Computed values

rubidium copper zirconium sulfide Rb2Cu2ZrS4 (#12)
functional: r²SCAN+rVV10
formation energy from the elements: -1.30 eV per atom